First-principles data

Q: What does HSE06 on r²SCAN geometries give for an In atom (bonded to 5 O; 3.52 Å from the defect) at an O vacancy (charge +2; the missing O was bonded to 1 In, 1 Ga and 1 Zn; nearest metals In at 2.2 Å, Zn at 2.7 Å, Ga at 2.8 Å, Zn at 3.0 Å and Zn at 3.2 Å) in low-density amorphous structure of InGaZnO4 at 5.24 grams per cubic centimetre (remark: such values missed their lab check, which had only other elements; a learned potential made the glass; the sign means little, as η is near 1)?
A: The C_Q(¹¹⁵In) is 155 MHz.